Calculations on IrPSe (#29) with r2SCAN meta-GGA yield a √⟨u_a²⟩ of Se at 298 K of 0.054 Å, a √⟨u_b²⟩ of Se at 298 K of 0.054 Å and a root-mean-square displacement of selenium along the c axis at 298 K of 0.054 Å. Calculations on SrAg2RuF8 (#10) with r2SCAN meta-GGA yield a √⟨u_a²⟩ of Ru at 298 K of 0.097 Å, a √⟨u_b²⟩ of Ru at 298 K of 0.084 Å, a root-mean-square displacement of ruthenium along the c axis at 298 K of 0.105 Å, a √⟨u_a²⟩ of F at 298 K of 0.141 Å, a √⟨u_b²⟩ of F at 298 K of 0.127 Å and a root-mean-square displacement of fluorine along the c axis at 298 K of 0.135 Å. With r2SCAN+U, we obtain for CaZnFe(AsO4)2(O2) (#2) a √⟨u_a²⟩ of Ca at 298 K of 0.107 Å, a √⟨u_b²⟩ of Ca at 298 K of 0.111 Å, a root-mean-square displacement of calcium along the c axis at 298 K of 0.133 Å, a √⟨u_a²⟩ of Zn at 298 K of 0.090 Å, a √⟨u_b²⟩ of Zn at 298 K of 0.108 Å and a root-mean-square displacement of zinc along the c axis at 298 K of 0.109 Å. With r2SCAN+rVV10, we obtain for RbKS (Pnma) a √⟨u_a²⟩ of S at 298 K of 0.147 Å, a √⟨u_b²⟩ of S at 298 K of 0.138 Å and a root-mean-square displacement of sulfur along the c axis at 298 K of 0.142 Å. With r2SCAN+U, we obtain for mawbyite (PbFe2(AsO4)2(OH)2) a √⟨u_a²⟩ of Pb at 298 K of 0.117 Å, a √⟨u_b²⟩ of Pb at 298 K of 0.112 Å, a root-mean-square displacement of lead along the c axis at 298 K of 0.113 Å, a √⟨u_a²⟩ of Fe at 298 K of 0.087 Å, a √⟨u_b²⟩ of Fe at 298 K of 0.071 Å and a root-mean-square displacement of iron along the c axis at 298 K of 0.088 Å. Calculations on Gd2CBr (#194) with r2SCAN meta-GGA yield a root-mean-square displacement of gadolinium along the c axis at 298 K of 0.072 Å, an rms vibrational amplitude of gadolinium in a direction perpendicular to c at 298 K of 0.076 Å, a root-mean-square displacement of carbon along the c axis at 298 K of 0.095 Å, an rms vibrational amplitude of carbon in a direction perpendicular to c at 298 K of 0.085 Å, a root-mean-square displacement of bromine along the c axis at 298 K of 0.093 Å and an rms vibrational amplitude of bromine in a direction perpendicular to c at 298 K of 0.096 Å. Calculations on BaBOF3 (#14) with r2SCAN meta-GGA yield a √⟨u_a²⟩ of Ba at 298 K of 0.097 Å, a √⟨u_b²⟩ of Ba at 298 K of 0.104 Å, a root-mean-square displacement of barium along the c axis at 298 K of 0.085 Å, a √⟨u_a²⟩ of B at 298 K of 0.099 Å, a √⟨u_b²⟩ of B at 298 K of 0.093 Å and a root-mean-square displacement of boron along the c axis at 298 K of 0.075 Å. Calculations on TlCrP2O7 (P21/c) with r2SCAN+U yield a √⟨u_a²⟩ of P at 298 K of 0.069 Å, a √⟨u_b²⟩ of P at 298 K of 0.069 Å, a root-mean-square displacement of phosphorus along the c axis at 298 K of 0.067 Å, a √⟨u_a²⟩ of O at 298 K of 0.095 Å, a √⟨u_b²⟩ of O at 298 K of 0.099 Å and a root-mean-square displacement of oxygen along the c axis at 298 K of 0.100 Å. With r2SCAN meta-GGA, we obtain for MgGaAlS4 (#82) a root-mean-square displacement of magnesium along the c axis at 298 K of 0.129 Å, an rms vibrational amplitude of magnesium in a direction perpendicular to c at 298 K of 0.106 Å, a root-mean-square displacement of gallium along the c axis at 298 K of 0.102 Å, an rms vibrational amplitude of gallium in a direction perpendicular to c at 298 K of 0.096 Å, a root-mean-square displacement of aluminum along the c axis at 298 K of 0.095 Å and an rms vibrational amplitude of aluminum in a direction perpendicular to c at 298 K of 0.103 Å. Calculations on MnSiF6 (#148) with r2SCAN+U yield a root-mean-square displacement of manganese along the c axis at 298 K of 0.092 Å, an rms vibrational amplitude of manganese in a direction perpendicular to c at 298 K of 0.098 Å, a root-mean-square displacement of silicon along the c axis at 298 K of 0.080 Å, an rms vibrational amplitude of silicon in a direction perpendicular to c at 298 K of 0.088 Å, a root-mean-square displacement of fluorine along the c axis at 298 K of 0.120 Å and an rms vibrational amplitude of fluorine in a direction perpendicular to c at 298 K of 0.120 Å. Calculations on Ca3Ga4O9 (#35) with r2SCAN meta-GGA yield a √⟨u_a²⟩ of O at 298 K of 0.098 Å, a √⟨u_b²⟩ of O at 298 K of 0.096 Å and a root-mean-square displacement of oxygen along the c axis at 298 K of 0.084 Å. With r2SCAN meta-GGA, we obtain for LiCu(SO4)F (C2/c) a √⟨u_a²⟩ of Li at 298 K of 0.132 Å, a √⟨u_b²⟩ of Li at 298 K of 0.183 Å, a root-mean-square displacement of lithium along the c axis at 298 K of 0.147 Å, a √⟨u_a²⟩ of Cu at 298 K of 0.089 Å, a √⟨u_b²⟩ of Cu at 298 K of 0.077 Å and a root-mean-square displacement of copper along the c axis at 298 K of 0.106 Å. Calculations on Sr5Sn2P6 (#55) with r2SCAN+rVV10 yield a √⟨u_a²⟩ of Sr at 298 K of 0.099 Å, a √⟨u_b²⟩ of Sr at 298 K of 0.097 Å, a root-mean-square displacement of strontium along the c axis at 298 K of 0.103 Å, a √⟨u_a²⟩ of Sn at 298 K of 0.088 Å, a √⟨u_b²⟩ of Sn at 298 K of 0.088 Å and a root-mean-square displacement of tin along the c axis at 298 K of 0.087 Å. With r2SCAN meta-GGA, we obtain for Na4PbO4 (#2) a √⟨u_a²⟩ of O at 298 K of 0.115 Å, a √⟨u_b²⟩ of O at 298 K of 0.114 Å and a root-mean-square displacement of oxygen along the c axis at 298 K of 0.110 Å. Calculations on α-CrPO4-type SrCo2Fe(PO4)3 with r2SCAN+U yield a √⟨u_a²⟩ of Sr at 298 K of 0.094 Å, a √⟨u_b²⟩ of Sr at 298 K of 0.103 Å, a root-mean-square displacement of strontium along the c axis at 298 K of 0.075 Å, a √⟨u_a²⟩ of Co at 298 K of 0.076 Å, a √⟨u_b²⟩ of Co at 298 K of 0.065 Å and a root-mean-square displacement of cobalt along the c axis at 298 K of 0.082 Å. With r2SCAN meta-GGA, we obtain for Y3CuSiSe7 (#173) a root-mean-square displacement of selenium along the c axis at 298 K of 0.097 Å and an rms vibrational amplitude of selenium in a direction perpendicular to c at 298 K of 0.090 Å.